Calculations on the (0 0 1) surface of ThTcRuP2 (#119) with the study of adsorption in BEEF-vdW (on RPBE's structures) yield a BEEF-vdW ensemble uncertainty in the N adsorption energy of 0.23 eV.

With the study of adsorption in BEEF-vdW (on RPBE's structures), we obtain for the (1 0 1) surface of ScCoSn (#62) a BEEF-vdW ensemble uncertainty in the N adsorption energy of 0.25 eV.

Calculations on the (10-11) surface of DyMgCoNi3 (R3m) with the study of adsorption in BEEF-vdW (on RPBE's structures) yield a BEEF-vdW ensemble uncertainty in the N adsorption energy of 0.27 eV.